Q: What does HSEsol give for a (110)-oriented surface of Al1 Ru4 Ta2 Ti1 (space group No. 123) (6.6-Å-thick slab)?
A: The calculated band-gap energy is 0.00 eV.

Q: What does PET-OMAD-S (machine-learned potential) give for As1 Nb2 Ta1 (space group No. 82)?
A: The atomic volume is 17.0 Å³/atom.

Task: estimate the PBEsol+SOC result for a neutral vacant O site (Va_O) (site 1 of 2) in Cl1 H2 Nd1 O2 (space group No. 11) (cell size N_atoms = 24) (remark: doubtful).
Answer: total spin magnetic moment of the cell 11.81 Bohr magnetons, largest on-site spin moment 2.799 Bohr magnetons and magnitude of the largest atomic orbital magnetic moment 2.076 Bohr magnetons

Task: estimate the PBEsol+U result for a (110)-oriented surface of As1 Cu1 O4 (space group No. 109) (4.5-Å-thick slab).
Answer: calculated lowest direct bandgap 0.988 eV